DFT results

Q: What does DFT (r2SCAN) give for a Zn atom (bonded to 4 O at 1.95 to 2.18 Å) in low-density amorphous structure of InGaZnO4 at 5.24 grams per cubic centimetre (undefected host, quenched structure no. 4) (remark: such values missed their lab check; a learned potential made the glass)?
A: The ⁶⁷Zn quadrupole coupling constant (C_Q) is 24.9 MHz and the η_Q is 0.26.